{"formula": "water-solvated [Mn(C₅H₇O₂)(OH)(H₂O)₂] complex", "case": "distorted trigonal bipyramidal, sextet, ligand bound by 2 carbonyl O; ligand, in any protonation state: acetylacetonate", "xc": "ωB97M-V/SMD//B3LYP-D4 with no outer waters", "IAO charge on Mn [e]": 1.42, "intrinsic atomic orbital charge on the acetylacetonate ligand [e]": -0.76, "intrinsic atomic orbital (IAO) charge of the hydroxo ligand [e]": -0.80, "mean IAO partial charge on the H₂O ligands [e]": 0.07, "highest IAO charge on any H atom [e]": 0.432, "Mn spin population": 4.77}